Simulation summary

compound  system  theory  remark  mean hop length along the easiest endless path [angstrom]
excess oxygen atom in a-Mo36Si18N46  averaged over structural models  r²SCAN on a learned potential's geometries  a learned potential made the glass  1.2